{"formula": "NiYScSiO6", "sg": "R3", "xc": "PBEsol+SOC", "remark": "doubtful: it includes the strain energy of another functional's geometry", "alloy formation enthalpy from the R-3 parent compounds NiY2SiO6 and NiSc2SiO6 [meV atom⁻¹]": 6.539}